DFT-r2SCAN predicts that tetragonal YC2 has a cell length a of 3.676 Å and a cell parameter along the c axis of 6.184 Å. In experiments on it, a = 3.664, c = 6.169 Å (CaC2 type, 297 K, neutron diffraction).
PBEsol on r²SCAN+rVV10 geometries gives a free-standing (101) film of 8 cation layers cut from polar orthorhombic (Pca21) HfO2 (polar axis c, with 1 × (O²⁻ added on the positive face and O²⁻ taken off on the negative face) per 36 Å² cell) (remark: not checked against measurements) an energy of the parent bulk crystal relative to the bulk monoclinic (P21/c) phase of 60.0 meV per cation and an E_vac at the face with positive polarisation charge referenced to E_vac at the face with negative polarisation charge of 1.21 eV.
ωB97M-V//r²SCAN+rVV10 gives the reaction CH3* + H* → CH4(g) (recombinative desorption) at an atom of a step's edge and a top atom bonded to it (Si-CH3 and C-H) on otherwise H-terminated 4H-SiC(000-1) with bilayer steps (cell cross-section 2.62 nm² parallel to the surface) (remark: r2SCAN+rVV10 missed its lab check on barriers) a forward activation energy of 3.61 eV and an E_b,rev referenced to the adsorbed products of 1.13 eV.
B3LYP-D4/C-PCM gives the intermediate in the aqueous cleavage of the Si-O bond of Si(OH)2(O⁻)-OSiH3 (a cluster model of SiO2 in an alkali) by HF (3 further explicit waters, etchant at 1 mol/L, associative path; at this point: adduct) a Si-O bond distance (bond to the leaving group) of 1.740 Å, an interatomic distance between Si and F in the new bond of 1.765 Å and an angle θ between the newly formed bond and the bond to the leaving group (LG) of 180 degrees.
DD-RSH-CAM predicts that Ta at a substitutional site in Ge (remark: an unsure finite-size correction; spin-orbit coupling matters here, and is left out; less sure for a partly filled d or f shell; this method missed its lab check) has an E(−/+) - E_VBM of 0.18 eV and an E_CBM - E(−/+) of 0.53 eV.
DFT-r2SCAN predicts that an H atom (of a hydroxyl; nearest O at 0.984 and 1.90 Å; its O has Zn at 1.99 Å (which has 4 O), Zn at 2.04 Å (5 O), Zn at 2.14 Å (5 O)) at interstitial H (charge +1; as a hydroxyl; nearest metals Zn at 2.3 Å, Zn at 2.4 Å, Zn at 2.4 Å, Zn at 2.6 Å and Zn at 2.7 Å) in In-Ga-Zn oxide (amorphous, 1:1:4 metal atomic ratio) (remark: such values missed their lab check, which had only other elements; a learned potential made the glass; includes a lasting rearrangement of the glass) has a ²H NMR quadrupolar coupling parameter C_Q of 0.237 MHz and a quadrupolar asymmetry of 0.06.
ωB97M-V//ωB97X-D3(BJ) predicts that the gas-phase dissociative electron attachment e⁻ + iPrOH → CH3CHOH⁻ + CH3 (parent molecule: isopropanol) (remark: not checked against measurements) has a thermochemical threshold E_th(0 K) of 3.95 eV.
DFT-r2SCAN gives the 10 O atoms (those within 4 Å of the defect) at an O vacancy (charge +2; the missing O was bonded to 2 In and 2 Ga; nearest metals In at 2.3 Å, Ga at 2.5 Å, In at 2.6 Å, Ga at 3.0 Å and Ga at 3.3 Å) in low-density non-crystalline InGaZnO4 (mass density 5.53 g/cm³) (remark: not checked against measurements; a learned potential made the glass; without the cell's charged background, about 0.2 eV higher per unit of positive charge) an average defect-induced change in the initial-state O 1s binding energy of the same atoms of 0.20 eV.
r²SCAN+rVV10 gives an Ir(110) substrate with a pseudomorphic Al coating (remark: this method missed its lab check on wetting) a wetting energy per atom for monolayer 1 (relative to unstrained bulk metal, negative if wetting is favorable) of -2.33 eV, an incremental formation energy per atom of layer 2 vs. unstrained bulk metal of -0.21 eV, an incremental formation energy per atom of layer 3 vs. unstrained bulk metal of -0.27 eV, a Δγ for the first monolayer, bulk-metal reference of -3.59 J/m², an E_b per atom at 1 ML vs. free atoms (positive = bound) of 6.07 eV and a burial energy per atom of the first monolayer, below the substrate's top layer of 0.66 eV.
LAK on r²SCAN geometries gives an O atom (bonded to 1 In and 2 Ga; 3.50 Å from the defect) at an O vacancy holding two H (charge +2; as one H on metal and a hydroxyl; the missing O was bonded to 2 In and 2 Ga; nearest metals Ga at 1.8 Å, Ga at 2.2 Å, In at 2.4 Å, In at 2.5 Å and Zn at 3.5 Å) in In-Ga-Zn oxide (amorphous, 4:2:3 metal atomic ratio) (remark: such values missed their lab check; a learned potential made the glass; the sign means little, as η is near 1) a ¹⁷O quadrupolar coupling constant C_Q of 4.03 MHz.
harmonic transition-state theory on RPBE//rev-vdW-DF2 gives the reaction cyclo[CH(SiH)CHCHCHCH]* → cyclo[CH(Si)CHCHCHCH]* + H* on Si-terminated ZrSi2(021) (axes c < a < b) (remark: the barrier may be too low, as DFT didn't follow the whole path) a base-10 logarithm of the forward reaction rate constant in s⁻¹ at 200 °C of 13.0, a base-10 logarithm of the forward reaction rate constant in s⁻¹ at 300 °C of 13.1, a base-10 logarithm of the forward reaction rate constant in s⁻¹ at 400 °C of 13.1 and a log10 of the reverse rate constant in s⁻¹ at 300 °C, per site at unit coverages of 4.6.
DD-PBE0 predicts that oxygen interstitial defect in a-Ga-Zn-O, Ga/Zn = 1/5 (Fermi level at the CBM, chemical potential set by ½O2, site forming a peroxide-type O–O dimer in the 0 charge state, with Zn neighbors at 1.93 and 2.08 Å from one atom and 1.94 and 1.98 Å from the other) (remark: a learned potential made the glass; not checked against measurements, and a related check on crystals missed; one site in one model; includes a lasting rearrangement of the glass) has a formation energy in charge state -2 of -2.50 eV.
DFT-r2SCAN predicts that layered hexagonal (held flat) AlN with In on 50% of the cation sites (stress-free, one quasi-random Al24In24N48 cell) (remark: not checked against measurements) has a cell length a of 3.505 Å and a cell parameter c of 4.634 Å.
r²SCAN-D4/SMD//B3LYP-D4 predicts that the aqueous cleavage of the Si-O bond of SiF-O at a corner of the cage Si4O6, whose other corners bear H (a cluster model of SiO2) by HF2⁻ (3 further explicit waters, etchant at 1 mol/L, an alternative to the lowest path found, associative path) (remark: this method missed its lab check) has a Gibbs free energy barrier at 25 °C (largest rise from the reactants or any preceding minimum) of 30.2 kJ/mol.
r²SCAN+rVV10 predicts that Ti(NMe2)4 adsorbed on β-Si3N4(0001) with 6.0 NH2 and 6.0 NH per nm² (non-dissociative adsorption, θ = 0.67 nm⁻²) has a slab deformation energy of 0.02 eV, an E(adsorbate in adsorbed geometry) − E(relaxed free adsorbate) of 0.10 eV, an adsorbate-surface interaction energy E_int at the adsorbed geometry of -1.00 eV and a change in nonlocal dispersion energy on adsorption of -0.58 eV.
rev-vdW-DF2//r²SCAN+rVV10 gives the reaction Sr* + F* + H(Me2amd)(g) → Sr(Me2amd)* + HF(g) (Me2amd = N,N'-dimethylacetamidinate) at a top Sr atom (originally bonded to 7 F) on SrF2 surface with (111) orientation (simulation cell with a 1.29 nm² cross-section parallel to the surface) (remark: not checked against measurements) a ligand-uptake reaction energy of 1.43 eV.